Crystal & Symmetry & Case & Functional & Near-Fermi-level density of states (DOS, window half-width ≈ 0.4 eV) [states/eV per atom] \\
\hline
tetragonal CrRu$_2$Zn & No. 123 & - & DFT-LDA & 0.888 \\
orthorhombic PtRh$_2$Y$_5$ & No. 69 & Va$_\text{Rh}^{×}$, cell size N$_{atoms}$ = 32 & DFT (PBEsol) & 0.926 \\